DFT results

Compound; Symmetry; experiment; Functional; Bulk modulus [GPa]
hexagonal AlN; No. 194; AlN (wurtzite, P63mc): bulk modulus 208 GPa; r2SCAN; 264
Zn3V2O8; Cmce; bulk modulus 120 GPa (kagome staircase, orthorhombic, XRD under pressure); r2SCAN; 131
Cu5Ti5Ta4NbO25; Pnma; -; r2SCAN; 152
triclinic Cu2B2O5; No. 2; -; r²SCAN+U; 102
orthorhombic V3CP; No. 62; -; r2SCAN; 236
tetragonal MnTaN; No. 129; -; r2SCAN; 203
cubic MnCo4Al3; No. 229; -; r2SCAN; 185
cubic TiNb3N4; No. 221; -; r2SCAN; 319
triclinic B2O3; No. 1; B2O3 (amorphous): bulk modulus 12.83 GPa (adiabatic, from measured elastic constants, Brillouin scattering); r²SCAN+rVV10; 9
hexagonal Zr2FeN; No. 194; -; r2SCAN; 138
cubic Cu3Os4O12; No. 204; -; r²SCAN+U; 250
cubic Cu8Si; No. 216; -; r2SCAN; 163
InGa3N4; Cm; -; r2SCAN; 180
rhombohedral FeNi4GaTe2; No. 160; -; r2SCAN; 43
orthorhombic VCoP; No. 62; -; r2SCAN; 214
DyVO3; Pnma; -; r²SCAN+U; 205